DFT results

## vanadium monoxide (VO) (C2/m)
DFT (r2SCAN) results
density: 5.41 g/cm³
cohesive energy: 5.99 eV/atom
states at Fermi level: 0.39 per eV per atom
observed: VO (Fm-3m): cohesive energy 1195 kJ/mol (heats of formation); VO (rock-salt, Fm-3m): density 5.758 g/cm³ (287 K)

## BaNi2(AsO4)2 (R-3)
r2SCAN+U+rVV10 results
shear modulus: 48 GPa
Young's modulus: 120 GPa

## iron pyroborate (Fe2B2O5) (P-1)
DFT (r2SCAN) results
volume: 10.0 Å³ per atom

## Ru3Ta (P-6m2)
DFT (r2SCAN) results
density: 13.73 g/cm³
energy above competing phases: 311 meV/atom
cohesive energy: 6.67 eV/atom
states at Fermi level: 0.95 per eV per atom

## Ga3CuAs2Te2 (001) surface (P-4m2)
HSE06, as a correction to r2SCAN+rVV10 results
ionisation energy by HSE06: 4.78 eV
electron affinity by HSE06: 3.70 eV

## chalcopyrite zinc tin antimonide (110) surface
r2SCAN+rVV10 results
surface energy: 0.66 J/m²

## Y2GeS (10-17) surface (R-3m)
DFT (r2SCAN) results
surface energy: 0.97 J/m²

## CuLaBaTe3 (Pnma)
r2SCAN+rVV10 results
remark: another defect is cheaper
energy of the cheapest swap of two unlike atoms: 1.05 eV